We ran r2SCAN+rVV10 shifted to the HSE06 gap on PdMnO6 (P1, triclinic) and found that its computed onset above band gap is 0.03 eV, its onset of direct absorption at 10 per μm is 2.12 eV, its direct absorption at 589 nm is 9.3 per μm and its efficiency of an ideal solar cell 0.5 μm thick by direct absorption is 22.8 %. We ran r2SCAN+rVV10 shifted to the HSE06 gap on RhCs2Br4F2 (I4/mmm, tetragonal) and found that its computed onset above band gap is 0.20 eV, its onset of direct absorption at 10 per μm is 3.27 eV, its direct absorption at 589 nm is 0.18 per μm and its efficiency of an ideal solar cell 0.5 μm thick by direct absorption is 15.5 %. When TaI2Cl2 (Immm, orthorhombic) is calculated with r2SCAN+rVV10 shifted to the HSE06 gap, the computed onset above band gap is 0.61 eV, the onset of direct absorption at 10 per μm is 2.99 eV, the direct absorption at 589 nm is 0.44 per μm and the efficiency of an ideal solar cell 0.5 μm thick by direct absorption is 12.3 %. When Tl3LaCe2Se6 (C2/m) is calculated with r2SCAN+rVV10 shifted to the HSE06 gap, the computed onset above band gap is 0.49 eV, the onset of direct absorption at 10 per μm is 4.41 eV, the direct absorption at 589 nm is 0.00 per μm and the efficiency of an ideal solar cell 0.5 μm thick by direct absorption is 4.4 %.